crystal, system, theory, remark, result
bare non-crystalline InGaZnO4, "C atom (in C4H10Al; bonded to 2 H, C and Al; C-C 1.53 Å, C-Al 1.97 Å) of reacted AlEt3 (split into C4H10Al (on O) and C2H5 (on Ga)), coverage 0.86 per nm²", HSE06 ΔSCF on r2SCAN+rVV10 geometries, "not checked against measurements; one small patch, and a learned potential made the glass; other products may be lower", "core-level C 1s binding-energy shift (relative to C bonded to 2 H, C and Al in gaseous AlEt3) -0.65 eV"
Ga2O3 in the amorphous state, "Ga atom (bonded to 4 O; 3.37 Å from the defect) at an O vacancy holding one H (charge +1; as H on metal; the missing O was bonded to 3 Ga; nearest metals Ga at 1.8 Å, Ga at 2.0 Å, Ga at 2.9 Å, Ga at 3.0 Å and Ga at 3.4 Å)", LAK on r2SCAN geometries, such values missed their lab check; a learned potential made the glass, quadrupole coupling C_Q of ⁷¹Ga -16.8 MHz
gas-phase electron-impact dissociative ionization VF + e⁻ → F⁺ + V + 2e⁻, -, CCSD(T)//ωB97X-D3(BJ), not checked against measurements; a ground state's spin is unsure, thermochemical threshold energy at 0 K 22.89 eV
Si(111) surface covered with adsorbed hydrogen, "reaction H* + H* → H2(g) (recombinative desorption) at two neighbouring top atoms (Ge-H and Ge-H), 1.15 nm² cell", transition-state theory on RPBE//r2SCAN+rVV10, r2SCAN+rVV10 missed its lab check on barriers, log10 of the rate constant of crossing the barrier in s⁻¹ (400 °C) 1.9; log10 of the rate constant of crossing the barrier in s⁻¹ (600 °C) 4.7; log10 of the rate constant of crossing the barrier in s⁻¹ (800 °C) 6.4; log10 of the rate constant of crossing the barrier in s⁻¹ (1000 °C) 7.7